{"compound": "CaP2O4H4", "space_group": "C2/c", "system": "neutral H vacancy (site 1 of 2), 66-atom cell", "method": "r2SCAN+rVV10", "total magnetic moment per cell [μB]": 1, "largest atomic spin magnetic moment [μB]": 0.125}
{"compound": "Al3NiPt", "space_group": "P3m1", "method": "HSE06", "theoretical energy gap [eV]": 0.00}